Calculated properties

crystal  space group  case  theory  remark  result
Zn4CuRe3  Im-3m  cell parameters taken from Mn3CuZn4  PBEsol  -  near-Fermi-level density of states (DOS, window half-width ≈ 0.4 eV) 0.706 states/eV per atom
Al  Fm-3m  -1.2% biaxial strain in the (110) plane  LDA  doubtful: it includes the strain energy of another functional's geometry  E_strained − E_unstrained -1.400 meV/atom